DFT results

compound  symmetry  system  method  remark  result
amorphous phase of In-Ga-Zn-O with 2:1:2 cation stoichiometry  -  O atom (bonded to 3 Zn; 3.18 Å from the defect) at interstitial H (charge -1; as H on metal; nearest metals In at 1.9 Å, In at 2.0 Å, Zn at 3.1 Å, Zn at 3.2 Å and In at 3.3 Å)  r2SCAN meta-GGA  not checked against measurements; a learned potential made the glass; the structure isn't a minimum in HSE06; usually not the lowest form at this charge; without the cell's charged background, about 0.2 eV higher per unit of positive charge; with the core hole its sign may differ  initial-state O 1s binding-energy shift (relative to its element's mean in the defect-free film) -0.38 eV; initial-state O 1s binding-energy shift (relative to the same atom without the defect) 0.00 eV
bare monoclinic HfO2(-111)  -  surface Hf atom (bonded to 6 O, and to S of the adsorbate; 1.1 Å below the adsorbate-free surface's top heavy atom) beside intact adsorbed H2S, coverage 0.76 per nm²  r2SCAN ΔSCF on r2SCAN+rVV10 geometries  its lab check passed, but had no case like this; its calibration, in a metal, may not carry over; at best metastable, as a reacted form is lower; less sure for a transition metal in a compound  core-level Hf 4f7/2 binding energy (from the vacuum level of the adsorbate-free surface, calibrated to one measured line) 21.79 eV
the reaction BC* → B* + C* on Si-terminated NiSi2(111)  -  -  RPBE//rev-vdW-DF2  not checked against measurements  reaction energy (each species adsorbed separately) 1.43 eV
CH₂NC* → CH₂* + CN* on Al/Ir-terminated IrAl(110)  -  -  rev-vdW-DF2  -  N-C distance in the transition state (breaking bond) 2.04 Å; magnitude of the transition state's imaginary frequency (rigid slab) 315 cm-1; net Bader charge on the adsorbate in the transition state -0.65 e; zero-point correction to the forward barrier -0.06 eV
isolated Si⁰–Mo⁰ atom pair  -  lowest electronic state found, relative to the separate atoms  scalar-relativistic MP2  not checked against measurements; less sure, as one determinant describes the pair poorly  interaction energy (1.3 Å apart) 25.99 eV
beta-Si3N4  P63/m  Al on Si's site next to a vacancy of N, charge +1, spin 1/2, on the N site with 3 Si at a mean 1.73 Å, about Cs symmetry, nucleus: Si with 3 N at 1.69 Å, with the most spin, mean of 2 alike  PBEsol on HSE06 geometries  this charge is never the stable one; the isotropic part lacks core polarization  isotropic ²⁹Si hyperfine coupling a -155 MHz; axial ²⁹Si hyperfine coupling b (A∥ = a + 2b) -18.3 MHz
InGaZnO₄  P2/m, monoclinic  tin–fluorine defect pair (Sn_Ga–Fᵢ), Ga and Zn ordered in rows, charge +1, spin 1/2, about Cs symmetry, nucleus: Zn with 4 O at 1.96 to 1.99 Å, 3.53 Å from the atom with the most spin, mean of 2 alike  PBEsol on HSE06 geometries  the isotropic part lacks core polarization  isotropic ⁶⁷Zn hyperfine coupling a -8.98 MHz; axial ⁶⁷Zn hyperfine coupling b (A∥ = a + 2b) -1.76 MHz
clean (110) face of SnO₂ in the rutile structure  -  Cl atom (in Cl3Hf; bonded to Hf, and to Sn of the surface; one of 2 alike) of the adsorbed product of the step HfCl4 → HfCl3* + Cl*, coverage 0.78 per nm²  r2SCAN ΔSCF on r2SCAN+rVV10 geometries  its lab check passed, but had no case like this; the product may have lower forms  core-level Cl 2p3/2 binding energy (from the vacuum level of the adsorbate-free surface, calibrated to one measured line) 205.47 eV